Calculated properties

* reaction AlH(N(CH3)2)2* → AlH(N(CH3)2)* + N(CH3)2* on Al-terminated Al3Ta(110): rev-vdW-DF2 (remark: this method puts whole depositions too far uphill) ΔrE for separately adsorbed species 0.51 eV
* *CH3CH(CH3)N + *O → *CH3C(CH3)N + *OH on Cu(111): rev-vdW-DF2 (remark: this method missed its lab check) activation energy relative to the separately adsorbed reactants 0.87 eV
* the reaction Ti(N(CH3)2)2Cl2(g) + 1/2 [AlCl3]2(g) + 3/2 H2(g) → TiAl(s) + 2 CH3NCH2(g) + 5 HCl(g): RPBE//rev-vdW-DF2 (remark: this method missed its lab check, putting depositions too far uphill) ZPE-uncorrected reaction energy (electronic energies only) 8.14 eV, reaction Gibbs energy at 200 °C with all gaseous species at partial pressures of 1 bar 5.09 eV, reaction Gibbs energy at 300 °C with all gaseous species at partial pressures of 1 bar 4.53 eV, reaction Gibbs energy at 400 °C with all gaseous species at partial pressures of 1 bar 3.97 eV
* Si [Fd-3m, no. 227], substitutional In on the Si site at the (111) intrinsic stacking fault, -1 charge state, referenced to the corresponding site in the bulk: r2SCAN (VASP) (remark: not checked against measurements) relative energy of the site with local hexagonal stacking at a distance of 0.4 Å from the middle of the fault -0.110 eV, relative energy of the site with local hexagonal stacking at a distance of 2.8 Å from the middle of the fault -0.071 eV, E_site at d = 3.6 Å from the fault center (cubic layer) -0.031 eV, E_site at d = 5.9 Å from the fault center (cubic layer) 0.004 eV, E_site at d = 9.8 Å from the fault center (cubic layer) -0.001 eV